{"compound": "an N vacancy with added H and F near the interface of Si3N4 on the polar faces of GaN", "system": "1.2 Å into the amorphous Si3N4 from interface 1, the Ga face, (0001), of GaN against Si3N4", "method": "HISS", "remark": "one site in one model; not checked against measurements", "passivation energy relative to molecular H2 and F2, E_F at GaN mid-gap, negative when exothermic [eV]": -5.40, "passivation reaction energy (negative if exothermic) from HF (Fermi level at mid-gap of GaN) [eV]": -2.36}